Calculated properties

We ran r²SCAN+rVV10 on Rb7Au3W2O8 (P-3m1) and found that its phonon energy ħω below which 90% of the lattice screening arises is 106 meV.